Simulation summary

ScYO3 in R-3 | AM05 (remark: doubtful: it includes the strain energy of another functional's geometry) | formation energy: -3.61 eV per atom
(001)-oriented Co3Mo surface in Pmmn, 8.8 Å thick film | GGA-PBEsol | density of states within about 0.2 eV of the Fermi level: 1.115 states/eV per atom | spin polarisation near the Fermi level: -33.87 % | largest spin moment on one atom: 1.321 μB